Computed values

Q: What does r2SCAN meta-GGA give for an In atom (bonded to 5 O; 3.59 Å from the defect) at an O vacancy holding one H (charge -1; as H on metal; the missing O was bonded to 2 In, 1 Ga and 1 Zn; nearest metals Ga at 1.8 Å, Zn at 1.9 Å, In at 2.3 Å, In at 3.5 Å and In at 3.6 Å) in amorphous InGaZnO4 quenched at 270 K/ps (remark: such values missed their lab check, which had only other elements; a learned potential made the glass; metals trap two of the electrons, and in HSE06 such forms are almost never as stable as charge +1; includes a lasting rearrangement of the glass)?
A: The ¹¹⁵In quadrupolar coupling constant C_Q is -139 MHz and the EFG asymmetry parameter η is 0.58.